Co3Pt2Ni3 (Pmmm) / r²SCAN / density of states within about 0.4 eV of the Fermi level: 0.862 states/eV per atom / spin polarisation near the Fermi level: -68.42 % / largest spin moment on one atom: 2.106 μB
Ga2AlAs2Sb (P3m1), neutral point defect Al_i, 24-atom cell, from the pure elements / DFT-LDA (remark: doubtful) / formation energy: 2.1 eV
Zr3TiN4 (P4/mmm), neutral Zr vacancy (site 2 of 2), under +0.75% of biaxial strain in the (001) plane, 32-atom cell / GGA-PBEsol / density of states within about 0.4 eV of the Fermi level: 0.309 states/eV per atom
CsTlO (P-1) / r²SCAN / volume: 29 Å³/atom
Sn2Ge3Si3 (P3m1) / GFN1-xTB (tight binding) / bulk modulus: 68 GPa
rock salt SnP (Fm-3m) / optB86b-vdW / density of states within about 0.4 eV of the Fermi level: 0.340 states/eV per atom
BaSb2O6 (P-31m), point defect Ca_Ba, 1 in 6 / r²SCAN / substitution energy: 0.7 eV
Cu2Sb-type MnAlGe, (100) face, 7.7 Å film / GGA-PBE / net magnetic moment: 0.8 μB/atom